{"compound": "Ba₂LuUO₆", "space_group": "#87", "method": "r2SCAN+U", "average electron effective mass [m₀]": 4.00}
{"compound": "InPaV₂O₈", "space_group": "#82", "method": "DFT-r2SCAN", "average electron effective mass [m₀]": 20.00}
{"compound": "Ba4Te3Br2", "space_group": "C2/m", "method": "r2SCAN+rVV10", "average electron effective mass [m₀]": 0.61}
{"compound": "MgSb₄Te₇", "space_group": "#164", "method": "r2SCAN+rVV10", "average electron effective mass [m₀]": 0.50}
{"compound": "Rb₂BaHgF₈", "space_group": "#10", "method": "DFT-r2SCAN", "average electron effective mass [m₀]": 22.00}
{"compound": "K2Mn3Te4", "space_group": "Ibam", "method": "r2SCAN+rVV10", "average electron effective mass [m₀]": 3.20}
{"compound": "Rb₃Lu(BO₃)₂", "space_group": "#164", "method": "DFT-r2SCAN", "average electron effective mass [m₀]": 0.55}
{"compound": "emplectite (BiCuS₂)", "method": "r2SCAN+rVV10", "average electron effective mass [m₀]": 0.59}
{"compound": "Ti₂RhIrAs₂", "space_group": "#6", "method": "DFT-r2SCAN", "average electron effective mass [m₀]": 0.68}
{"compound": "Fr₂KScF₆", "space_group": "#225", "method": "DFT-r2SCAN", "average electron effective mass [m₀]": 0.42}
{"compound": "Mn₂(SO₄)₃", "space_group": "#14", "method": "r2SCAN+U", "average electron effective mass [m₀]": 15.00}
{"compound": "C₂₀H₁₂N₂O₄Pb", "space_group": "#2", "method": "r2SCAN+rVV10", "average electron effective mass [m₀]": 4.10}